Simulation summary

alpha-quartz SiO$_2$ (space group P3$_2$21), oxygen–oxygen complex (O$_{\mathrm{i}}$–O$_{\mathrm{i}}$), charge +1, C1 but nearly C2 symmetry, atom: the other of the defect's two O, with 1 O as neighbours by r2SCAN meta-GGA -> largest principal self-force constant with all other atoms frozen 86.6 eV/Å², on-site force constant along the intermediate principal axis (all other atoms fixed) 10.5 eV/Å², smallest eigenvalue of the on-site force-constant matrix with all other atoms held fixed 2.65 eV/Å²
amorphous indium gallium zinc oxide with an atomic ratio of In:Ga:Zn = 1:2:1, Ga atom (bonded to 5 O; 2.51 Å from the defect) at interstitial H (charge -1; as a hydroxyl; nearest metals Ga at 2.5 Å, Ga at 2.6 Å, Zn at 2.6 Å, In at 2.8 Å and Ga at 2.8 Å) by HSE06 on r2SCAN geometries (remark: such values missed their lab check; a learned potential made the glass; it may ionize in a larger cell; metals trap two of the electrons, and in HSE06 such forms are almost never as stable as charge +1) -> ⁷¹Ga quadrupole coupling constant (C_Q) 19.6 MHz
Si$_2$H$_6$ adsorbed on the Rh(111) surface precovered with 6.0 × 10^14 Cl atoms/cm², periodic surface cell of 1.01 square nanometres by rev-vdW-DF2 (remark: it may split as it lands) -> q$_{Bader}$(ads) 0.01 e, work-function difference between the surface with and without the adsorbate -0.02 eV, highest-frequency harmonic mode of the adsorbate 2163 1/cm
Ru_Ni in NiSi(010) (Ni/Si-terminated, site depth 5.0 Å), indices refer to a cell with b < a < c by rev-vdW-DF2 (remark: this method missed its lab check on pure metals) -> Ru_Ni defect formation energy (μ_Ru from solid Ru, μ_Ni from ferromagnetic bulk Ni) 0.13 eV
HF(a) → F(a) + H(a) dissociation step on the Si-terminated TaSi$_2$(10$\bar{1}$2) facet by harmonic transition-state theory on RPBE//rev-vdW-DF2 -> log10(k$_1$/s⁻¹), forward step, T = 200 °C 8.3, log10(k$_1$/s⁻¹), forward step, T = 300 °C 8.8, log10(k$_1$/s⁻¹), forward step, T = 400 °C 9.2, log₁₀(k_−1/s⁻¹), reverse step, per site with θ = 1 for each reacting adsorbate, T = 300 °C -0.2, reactive sticking coefficient at 300 °C (log10) -4.5
Mo (space group Im-3m), dissolved Ag by optB86b-vdW on r2SCAN geometries (remark: the same calculation in r2SCAN missed its lab check on differences between solutes) -> equilibrium E$_a$ for diffusion via vacancies, from the ground-state site 3.60 eV
ZrCl3 adsorbed on Si-terminated ZrSi2(021) (axes c < a < b) by detailed balance with unit sticking on r2SCAN+rVV10//rev-vdW-DF2 (remark: the same calculation in rev-vdW-DF2 missed its lab check on binding energies) -> log10(k$_{des}$/s⁻¹) at 200 °C -18.1, log10(k$_{des}$/s⁻¹) at 300 °C -11.8, log10(k$_{des}$/s⁻¹) at 400 °C -7.5
Mo((CH3)3CNH2)(NH) adsorbed on Mo/N-terminated β-Mo2N(001) by RPBE//rev-vdW-DF2 (remark: the same calculation in rev-vdW-DF2 missed its lab check) -> ΔE$_f$ [Mo(s), CH$_4$(g), NH$_3$(g), H$_2$(g) reference] 3.97 eV